{"formula": "clean Ru(0001)", "case": "band of the rock of CH3 bonded to N (mixed with the antisymmetric N-C stretch of CH3 bonded to N; the 3rd highest in wavenumber of 3 such; 6 modes per cell) at the reacting site after the step Ti(NMe2)4 → Ti(NMe2)3* + NMe2*, 1.0 nm² cell", "xc": "rev-vdW-DF2", "remark": "such values missed their lab check in r2SCAN+rVV10; the product may have lower forms", "harmonic wavenumber (intensity-weighted mean) [cm-1]": 1038}
{"formula": "rhombohedral AlLaO3", "case": "magnesium on the aluminum site paired with nitrogen on the oxygen site, charge +4, C1 symmetry, local vibrational mode: the highest of 4 found about its light atoms, mainly a stretch of O-N", "xc": "r²SCAN", "remark": "its lab check passed, but had no case like this", "harmonic wavenumber [cm-1]": 1181, "harmonic wavenumber (¹⁵N in place of ¹⁴N at the defect's N) [cm-1]": 1158, "harmonic wavenumber (¹⁸O in place of ¹⁶O at an O 1.29 Å from the defect's N) [cm-1]": 1160}
{"formula": "hydroxylated m-HfO2(-111) with 2.3 terminal and 2.3 bridging OH groups per nm²", "case": "band of the bend of CH bonded to two C and Ru (mixed with the C-C stretch of CH bonded to two C and Ru; the 3rd highest in wavenumber of 4 such; 3 modes per cell) at the reacting site after the step O-H* + Ru(EtCp)(dmpd) → O-Ru(EtCp)* + Hdmpd (dmpd = 2,4-dimethylpentadienyl), 1.3 nm² cell", "xc": "GGA-PBEsol", "remark": "such values missed their lab check in r2SCAN+rVV10; the product may have lower forms", "harmonic wavenumber (intensity-weighted mean) [cm-1]": 1001}
{"formula": "clean Rh(111)", "case": "band of the Ni-C stretch of C bonded to Ni and O (one mode per cell) at the reacting site after the step Ni(CO)4 → Ni(CO)3* + CO*, 1.0 nm² cell", "xc": "rev-vdW-DF2", "remark": "such values missed their lab check in r2SCAN+rVV10; the product may have lower forms", "harmonic wavenumber [cm-1]": 488}
{"formula": "amorphous InGaZnO4 with 6.9 OH per nm²", "case": "band of the bend of OH bonded to Ga and W (the highest in wavenumber of 3 such; 2 modes per cell) at the reacting site after the step O-WF5* + H2O → O-WF4(OH)* + HF (earlier: WF6 binds at O-H and loses F as HF), 1.2 nm² cell", "xc": "GGA-PBEsol", "remark": "such values missed their lab check in r2SCAN+rVV10; one small patch, and a learned potential made the glass; the product may have lower forms", "harmonic wavenumber (intensity-weighted mean) [cm-1]": 894}
{"formula": "alpha-GaN", "case": "magnesium on the gallium site paired with silicon on the gallium site, charge 0, C1 symmetry, local vibrational mode: the highest of 9, mainly a stretch of N-Si", "xc": "PBEsol at r2SCAN's lattice", "harmonic wavenumber [cm-1]": 818}
{"formula": "β-CSi", "case": "boron on the carbon site paired with boron on the silicon site, 3C polytype, charge +1, C3v symmetry, local vibrational mode: the highest of 2, degenerate, in a phonon gap", "xc": "RPBE at r2SCAN's lattice", "remark": "its lab check passed, but had no case like this; may depend on the cell's size and k-points", "harmonic wavenumber [cm-1]": 682}
{"formula": "wurtzite ZnO", "sg": "P63mc", "case": "Ag on Zn's site next to Al on Zn's site, charge 0, C1 symmetry, local vibrational mode: the 3rd highest of 8", "xc": "HSE06 at r2SCAN's lattice", "remark": "its lab check passed, but had no case like this", "harmonic wavenumber [cm-1]": 685}